DFT results

Formula; System; Theory; Remark; Result
hydroxylated alpha-phase Al2O3 (0001) with 15.3 × 10¹⁴ bridging OH groups per cm²; "C atom (in a molecule with no bond to the surface; bonded to 3 H and N; one of 2 alike) of intact adsorbed 1,3-dimethylimidazol-2-ylidene, surface concentration Γ = 0.73 nm⁻²"; PBEsol ΔSCF on r2SCAN+rVV10 geometries; not checked against measurements; core-level C 1s binding-energy shift (relative to C bonded to 3 H and N in gaseous IMe) -0.83 eV
hydroxylated monoclinic HfO2(-111) surface (2.3 terminal OH/nm², 2.3 bridging OH/nm²); "C atom (bonded to 3 F and C; one of 2 alike) of intact adsorbed hexafluoroacetylacetone (enol), surface concentration Γ = 0.76 nm⁻²"; PBEsol ΔSCF on r2SCAN+rVV10 geometries; "not checked against measurements; at best metastable, as a reacted form is lower; a bond of the surface opens"; C 1s BE shift relative to the free Hhfac molecule (C bonded to 3 F and C), 2-atom average -1.42 eV
SiO2 (amorphous, dried, strained and exposed Si, free OH: 1.4/nm²); "C atom (bonded to 3 H and N; one of 8 alike) of intact adsorbed Sn(NMe2)4, surface concentration Γ = 0.69 nm⁻²"; HSE06 ΔSCF on r2SCAN+rVV10 geometries; "not checked against measurements; one small patch, and a learned potential made the glass; the surface is metastable, as it has a lower form"; ΔBE(C 1s) relative to C bound to 3 H and N in TDMASn vapor 0.76 eV
Si(100)-(2×1), with one H on each dimer atom; "C atom (in C5H7NiO2; bonded to H and 2 C) of the adsorbed product of the step Si-H* + Ni(acac)2 → Si-Ni(acac)* + Hacac, coverage 0.85 per nm²"; PBEsol ΔSCF on r2SCAN+rVV10 geometries; "not checked against measurements; the product may have lower forms"; core-level C 1s binding-energy shift (relative to C bonded to H and 2 C in gaseous Ni(acac)2) -1.03 eV